DFT results

Q: What does r²SCAN with HSE06 band edges give for Y on Ge's site in GeSi3 in P-4m2 (an ordered alloy, in the growth that favours it most, with chemical potentials relative to the elements of -2.07 eV for Y and 0 eV for Ge) (remark: not converged with the cell's size; not checked against measurements)?
A: The formation energy with Fermi level at valence band top (charge 0) is 4.69 eV, the formation energy with Fermi level at valence band top (charge -1) is 4.83 eV, the formation energy with Fermi level at valence band top (charge -2) is 6.30 eV and the formation energy with Fermi level in mid gap is 4.37 eV.

Task: estimate the optB88-vdW//rev-vdW-DF2 result for CNH on Si-terminated C54-TiSi2(111) (remark: the same calculation in rev-vdW-DF2 missed its lab check; the surface itself rearranges).
Answer: formation energy (against CH4(g), NH3(g) and H2(g)) 2.06 eV

Task: estimate the rev-vdW-DF2 result for the reaction Pt(CH3)2(cod)* → Pt(CH3)(cod)* + CH3* on Si-terminated PtSi(011) (axes b < a < c) (cod: 1,5-cyclooctadiene) (remark: this method missed its lab check; it probably has a faster way to split; DFT didn't follow the whole path).
Answer: activation barrier from the adsorbed reactant 0.39 eV and energy of the transition state relative to the gas-phase reactant -1.63 eV

Q: What does RPBE + defect scattering theory give for Cl on Al's site in Al3V in I4/mmm (the 2b Al site, D022 structure) (remark: not checked against measurements; only the initial slope, as a whole at.% may add far less; it's magnetic in only some functionals)?
A: The residual resistivity in the dilute limit (averaged over directions) is 432 μΩ cm per at.%.

Q: What does DFT (r2SCAN) give for S at the coincidence interface of Ir(111) with TiN(001) (one solute atom per 1.02 nm², matched at 16:11 surface cells, rotated by 4.3°, TiN strained by 3.6% and 0.3%) (remark: this method missed its lab check; an idealized interface, with no sites tried inside the TiN)?
A: The Rice-Wang change in the work of separation per solute atom (negative if embrittling) (solute on the TiN fracture surface) is -1.95 eV and the change in the work of separation per area (solute on the TiN fracture surface) is -0.31 J/m².

Task: estimate the transition-state theory on rev-vdW-DF2//r²SCAN+rVV10 result for the reaction O-H* + MoCp2H2 → O-MoH2(C5H5)* + CpH (MoCp2H2 = bis(cyclopentadienyl)dihydridomolybdenum) at a full inhibitor layer of (dimethylamino)trimethylsilane (bound by SiMe3(NMe2) + H* → SiC3H9* + C2H7N; 2.7 per nm²) on OH-terminated amorphous Al2O3 (7.2 OH nm⁻²) (supercell area 1.11 nm², p_gas = 10 Pa) (remark: not checked against measurements; from a constrained structure, not a true saddle; one patch of a glass that a learned potential made; the slab has a lower form; with estimated vibrations).
Answer: log10 of the rate constant of the reaction from the adsorbed state in s⁻¹ (250 °C) -30.1

Q: What does hybrid DFT (HSE06) give for a vacancy on the As sublattice (VAs) in gallium arsenide (charge +2, spin 1/2, about C3v symmetry, nucleus: As with 4 Ga at 2.41 to 2.48 Å, 2.41 Å from the atom with the most spin, mean of 3 alike) (remark: this charge is never the stable one; the isotropic part lacks core polarization; in a test radical the isotropic part was over 25% off the all-electron value)?
A: The isotropic ⁷⁵As hyperfine coupling a is 1.07 MHz and the axial ⁷⁵As hyperfine coupling b (A∥ = a + 2b) is 5.49 MHz.

Task: estimate the ωB97M-V//ωB97X-D3(BJ) result for the gas-phase DI process e⁻ + Al(NH2)3 → 2e⁻ + Al(NH2)2⁺ + NH2 (remark: not checked against measurements).
Answer: thermochemical threshold energy at 0 K 11.17 eV

Q: What does HSE06-D3(BJ)//r²SCAN+rVV10 give for the reaction O-[C3H9Si]* + Hf(NMe2)4 → O-Hf(NMe2)3* + [C3H9Si]NMe2 (Hf(NMe2)4 = tetrakis(dimethylamido)hafnium) at a full inhibitor layer of (dimethylamino)trimethylsilane (bound by SiMe3(NMe2) + H* → SiC3H9* + C2H7N; 2.7 per nm²), less one molecule per cell, on native oxide of tungsten, modeled as amorphous WO3 with 4.1 OH per nm² (1.46 nm² supercell) (remark: not checked against measurements; from a constrained structure, not a true saddle; one patch of a glass that a learned potential made; the constraint may raise the top)?
A: The transition-state energy (relative to the separated reactants) is 1.68 eV and the activation barrier (from the adsorbed state) is 2.56 eV.

Task: estimate the hybrid DFT (HSE06) result for O-deficient site (V_O) with added Cl close to the a-HfO2/a-In2O3 interface (1.0 Å from interface 1 on the amorphous HfO2 side) (remark: one site in one model).
Answer: net spin moment (charge state +1) 0.00 μB, length of the Cl atom's shortest bond, to In (charge state +1) 2.566 Å and intrinsic atomic orbital (IAO) charge of the Cl atom (charge state +1) -0.22 e

Q: What does scalar-relativistic MP2 give for an isolated pair of neutral Tc and Ir atoms (lowest electronic state found, head-on collision, by centre-of-mass energy) (remark: not checked against measurements; lacks spin-orbit coupling, which matters here)?
A: The distance of closest approach (at 30 eV) is 1.383 Å and the distance of closest approach (at 100 eV) is 1.170 Å.

Task: estimate the r²SCAN-D4//ωB97X-D3(BJ) result for the gas-phase reaction Hf(N(CH3)2)3Cp + cyclo[NHSiH2NHSiH2] → Hf(cyclo[NSiH2NHSiH2])(N(CH3)2)2Cp + HN(CH3)2 (second reactant: a molecular model of a silazane ring of two Si; surface modeled: silicon nitride) (remark: not checked against measurements; a structure keeps a stray imaginary mode).
Answer: reaction enthalpy at 298 K -38.5 kJ/mol